ordered Sr2InAu3Sn1.5Ge2.5 (Fmm2) by r²SCAN => enthalpy of formation -0.51 eV per atom
ZrTiAg (I4mm) by PBEsol => enthalpy of formation -0.09 eV per atom
Ag3TeSe3F (R3m) by r²SCAN => enthalpy of formation -0.35 eV per atom
RuCo2Rh3Al6 (Pmm2) by PBEsol => enthalpy of formation -0.87 eV per atom
Zr6RuSi2 (P-62m) by PBEsol => enthalpy of formation -0.61 eV per atom
KRb2SnPbCl8 (P-1) by PBEsol => enthalpy of formation -1.47 eV per atom
MoFePtNi (I-4m2) by PBEsol => enthalpy of formation -0.15 eV per atom
Fr3CuAg2Sb2 (C2/m) by HSE06 => enthalpy of formation -0.33 eV per atom